Computed values

the WO(NH2) + NH2 dissociation channel of the isolated WO(NH2)2 molecule was studied in B2GP-PLYP-D3(BJ)//ωB97X-D3(BJ) (remark: not checked against measurements), where its energy required to break the bond at T = 0 K equals 4.73 eV.

the Se(SH) + SH dissociation channel of the isolated Se(SH)2 molecule was studied in PBE0-D3(BJ)//ωB97X-D3(BJ) (remark: not checked against measurements), where its energy required to break the bond at T = 0 K equals 2.18 eV.

Within ωB97M-V//ωB97X-D3(BJ), the gas-phase dissociation Co(C2H4) → Co + C2H4 (remark: not checked against measurements; the double hybrid and the other functionals disagree; a ground state's spin is unsure; spin-contaminated) is found to have an energy required to break the bond at T = 0 K of 0.80 eV.

the removal of one fluorine atom from an isolated BF(NH2) molecule to leave B(NH2) was studied in CCSD(T)//ωB97X-D3(BJ) (remark: not checked against measurements), where its energy required to break the bond at T = 0 K equals 5.47 eV.

the gas-phase dissociation SiHClBrI → SiHBrI + Cl was studied in r2SCAN-D4//ωB97X-D3(BJ) (remark: not checked against measurements), where its energy required to break the bond at T = 0 K equals 4.41 eV.

Within ωB97M-V//ωB97X-D3(BJ), the gas-phase dissociation VMe → V + CH3 (remark: not checked against measurements; a ground state's spin is unsure) is found to have an energy required to break the bond at T = 0 K of 2.22 eV.

Within r2SCAN-D4//ωB97X-D3(BJ), the removal of one oxygen atom from an isolated SiO(OH)2 molecule to leave Si(OH)2 (remark: not checked against measurements) is found to have an energy required to break the bond at T = 0 K of 5.88 eV.

Within PBE0-D3(BJ)//ωB97X-D3(BJ), the gas-phase dissociation H2O2 → OH + OH (parent molecule: hydrogen peroxide) (remark: not checked against measurements) is found to have an energy required to break the bond at T = 0 K of 1.98 eV.

the removal of one chlorine atom from an isolated TeO2Cl2 molecule to leave TeO2Cl was studied in r2SCAN-D4//ωB97X-D3(BJ) (remark: not checked against measurements), where its energy required to break the bond at T = 0 K equals 2.22 eV.

Within PBE0-D3(BJ)//ωB97X-D3(BJ), the gas-phase dissociation SeHBr → SeH + Br (remark: not checked against measurements) is found to have an energy required to break the bond at T = 0 K of 2.16 eV.

Within PBE0-D3(BJ)//ωB97X-D3(BJ), the CoF(CO)2 + CO dissociation channel of the isolated CoF(CO)3 molecule (remark: not checked against measurements; a ground state's spin is unsure) is found to have an energy required to break the bond at T = 0 K of 0.94 eV.

Within B2GP-PLYP-D3(BJ)//ωB97X-D3(BJ), the gas-phase dissociation nHexNH2 → CH3CH2CH2CH2CH2CHNH2 + H (parent molecule: hexylamine) (remark: not checked against measurements) is found to have an energy required to break the bond at T = 0 K of 3.80 eV.

Within ωB97M-V//ωB97X-D3(BJ), the gas-phase dissociation tBuNHNH2 → (CH3)2CNHNH2 + CH3 (parent molecule: tert-butylhydrazine) (remark: not checked against measurements) is found to have an energy required to break the bond at T = 0 K of 3.44 eV.

Within CCSD(T)//ωB97X-D3(BJ), the gas-phase dissociation RhMeCl → RhCl + CH3 (remark: not checked against measurements) is found to have an energy required to break the bond at T = 0 K of 2.21 eV.

the removal of one hydrogen atom from an isolated TiH2 molecule to leave TiH was studied in r2SCAN-D4//ωB97X-D3(BJ) (remark: not checked against measurements), where its energy required to break the bond at T = 0 K equals 2.59 eV.

the removal of one chlorine atom from an isolated AuCl2 molecule to leave AuCl was studied in PBE0-D3(BJ)//ωB97X-D3(BJ) (remark: not checked against measurements), where its energy required to break the bond at T = 0 K equals 2.65 eV.